DFT results

* pair of bare Cu(111) and, as its reference, amorphous SiO2 with 4.1 OH/nm², initial uptake of (cyclopentadienyl)tris(dimethylamido)hafnium after the inhibitor acetic acid (100 Pa; a full layer wherever it stays), precursor at 10 Pa: transition-state theory on rev-vdW-DF2//r2SCAN+rVV10 (no better than guessing on published processes) (remark: this method missed its lab check on sticking probabilities; first steps on ideal surfaces, not a film's selectivity; one patch of a glass that a learned potential made; the slab has a lower form; this approach missed its lab check on selectivity; uptake on Cu(111) is rough; uptake on SiO2 may be too low) log10 of the relative uptake rate on Cu(111) versus SiO2 at 150 °C -16.8